Calculations on Nb2HfSi2C5 (P3m1) with vdW-DF2 yield a cell volume per atom of 13.8 Å³/atom.